DFT results

1. monoclinic (P21/c) ZrO2 with Si on 3.12% of the cation sites and Ce on 3.12% of the cation sites, stress-free, one quasi-random Zr30SiCeO64 cell: r²SCAN (remark: not checked against measurements) energy relative to the polar orthorhombic Pca2_1 phase -46.9 meV per formula unit
2. reaction Ni(CH2CHCH2)(Cp)* → Ni(CH2CHCH2)* + (Cp)* on Ni/Si-terminated NiSi(111) precovered with 1.9 (Cp) per nm², 1.54 nm² surface supercell: optB88-vdW//rev-vdW-DF2 (remark: the same calculation in rev-vdW-DF2 missed its lab check on clean surfaces' barriers; a lower path may have been missed) activation energy from the adsorbed reactant 0.73 eV, transition-state energy referenced to the vapour-phase reactant -1.44 eV
3. gas-phase ion-pair formation e⁻ + MgCp2(NH3) → MgCp(NH3)⁺ + Cp⁻ + e⁻: r2SCAN-D4//ωB97X-D3(BJ) (remark: not checked against measurements) thermochemical threshold E<sub>th</sub>(0 K) 6.32 eV
4. interstitial O near the interface of Al2O3 on GaN(0001), 2.9 Å into the amorphous Al2O3 from interface 2, the N face, (000-1), of GaN against Al2O3, bonded to 2 Al + 1 O at charge 0, bonded to 4 Al at charge -2: HSE (remark: one site in one model; shallow levels aren't counted; its depth differs with its charge) stable charge state at the VBM of GaN 0.00 e, lowest-energy charge state with the Fermi level at the GaN CBM -2 e
5. amorphous gallium zinc oxide with an atomic Ga:Zn ratio of 2:1, O atom (bonded to 2 Ga and 1 Zn; 3.33 Å from the defect) at an O vacancy (charge 0; the missing O was bonded to 2 Ga and 1 Zn; nearest metals Ga at 1.4 Å, Ga at 1.7 Å, Zn at 2.1 Å, Ga at 3.5 Å and Ga at 3.8 Å): LAK on r2SCAN geometries (remark: such values missed their lab check; a learned potential made the glass) C_Q (e²qQ/h) of ¹⁷O 4.66 MHz
6. W5Si3 [I4/mcm], N at a vacancy of W near W on Si's site, replacing one 8h Si atom: RPBE + defect scattering theory (remark: not checked against measurements; spin-orbit coupling would change it) Δρ<sub>0</sub>,avg/c in the dilute limit 89.6 μΩ cm per at.%
7. α-cristobalite SiO2(101) with 4.9 single silanols per nm², band of the O-H stretch of weakly hydrogen-bonded OH bonded to Si (2 modes per cell) at the reacting site before the step B-O-H* + HfCl4 → B-O-HfCl3* + HCl (earlier: BCl3 binds at O-H and loses Cl as HCl, then H2O replaces the grafted group's Cl with OH, releasing HCl (twice)), 1.6 nm² cell: rev-vdW-DF2 (remark: such values missed their lab check in r2SCAN+rVV10) intensity-weighted ⟨ν̃_harm⟩ 3606 cm^-1
8. NH<sub>4</sub>⁺-assisted Si–O cleavage by aqueous HF<sub>2</sub>⁻ in the Si(OSiH<sub>3</sub>)<sub>3</sub>-OSiH<sub>3</sub> model of SiO<sub>2</sub>, 3 additional explicit water molecules, 1 M preassociated etchant, associative pathway: ωB97M-V/SMD//B3LYP-D4 (remark: this method missed its lab check) electronic complexation energy (reactant complex minus separated reactants) -35.2 kJ mol⁻¹, ΔE‡_el (separated reactants → TS1, Si-F bond formation) -25.3 kJ mol⁻¹, adduct-intermediate electronic energy measured from the reactants at infinite separation -41.7 kJ mol⁻¹, electronic energy of TS2 (Si–O bond cleavage and 2 H transfers) relative to separated reactants -14.7 kJ mol⁻¹, electronic energy of the product complex relative to the isolated reactants -71.4 kJ mol⁻¹
9. amorphous indium gallium oxide with an atomic In:Ga ratio of 1:2, O atom (bonded to 3 Ga at 1.84 to 2.00 Å), undefected host, quenched structure no. 8: r2SCAN with semicore states (remark: such values missed their lab check; a learned potential made the glass) C_Q (e²qQ/h) of ¹⁷O 5.75 MHz
10. monoclinic zirconium(IV) oxide [#14], carbon at the oxygen position next to aluminum at the zirconium position, charge +1, on the O site with 3 Zr at 2.05 to 2.16 Å, atom: Al with 4 O at 1.83 to 1.94 Å and 1 C at 1.92 Å, part of the defect: r²SCAN ground-state partial charge on aluminum from Bader analysis 2.44 e
11. the reaction (CH3)3CNH2* → CH3C(CH2)(CH3)NH2* + H* on Rh(111) precovered with 9.9 F per nm², 1.01 nm² cell: RPBE//rev-vdW-DF2 (remark: any barrier to entering the layer is left out) transition-state energy referenced to the vapour-phase reactant 0.13 eV
12. GaAlAs<sub>2</sub> (P-4m2) doped with zinc to 6.8×10²⁰ cm⁻³ (6.25% of the aluminum sites), ordered-alloy model without spin-orbit coupling, periodic arrangement of neutral dopant atoms, undoped bulk r2SCAN cell dimensions: HSE06 on r2SCAN geometries (remark: not checked against measurements) doping-induced valence band edge shift (aligned at the host cores) 0.122 eV, unfolded spectral weight of the valence band maximum 96 %, projection of the VBM state onto Zn 1.9 %, host-core-aligned shift of the conduction band minimum (CBM) with doping 0.041 eV, Bloch character retained by the conduction band edge 98 %, Zn character of the CBM 0.2 %